compound, case, functional, remark, s contribution to the local spin moment in the PAW sphere [electrons], l = 1 projected spin population in the atom's PAW augmentation sphere [electrons], d-projected spin population within the atomic PAW sphere [electrons]
amorphous InGaZnO4 quenched at 3 K/ps, "Zn atom (neighbours O at 1.89, 1.98, 2.05 and 2.13 Å; nearest metal In at 2.83 Å; 2.56 Å from the defect) at interstitial H (charge 0; as H on metal; nearest metals Zn at 1.8 Å, Ga at 2.2 Å, Zn at 2.4 Å, Zn at 2.6 Å and Ga at 2.7 Å)", HSE06 on r²SCAN geometries, a learned potential made the glass; this form is never the stable one in HSE06, -0.003, -0.003, 0.002